Simulation summary

scandium trialuminide (Pm-3m, no. 221), L1₂ structure, uniaxial-stress compression along [111] by GGA-PBEsol => σ_true (compression positive) at compressive strain ε = 12% 29.2 GPa
niobium trialuminide (I4/mmm, no. 139), D0₂₂ structure, uniaxial compression along [001], other stresses relaxed by GGA-PBEsol => σ_true (compression positive) at compressive strain ε = 0.8% 2.18 GPa, σ_true (compression positive) at compressive strain ε = 2% 5.57 GPa, σ_true (compression positive) at compressive strain ε = 4% 11.4 GPa, σ_true (compression positive) at compressive strain ε = 6% 17.5 GPa, σ_true (compression positive) at compressive strain ε = 8% 23.6 GPa, σ_true (compression positive) at compressive strain ε = 10% 29.2 GPa
tantalum trialuminide (I4/mmm, no. 139), D0₂₂ structure, uniaxial compression along [100], other stresses relaxed by RPBE => σ_true (compression positive) at compressive strain ε = 0.8% 1.62 GPa, σ_true (compression positive) at compressive strain ε = 2% 4.07 GPa, σ_true (compression positive) at compressive strain ε = 4% 8.12 GPa, σ_true (compression positive) at compressive strain ε = 6% 12.1 GPa, σ_true (compression positive) at compressive strain ε = 8% 15.5 GPa, σ_true (compression positive) at compressive strain ε = 10% 17.7 GPa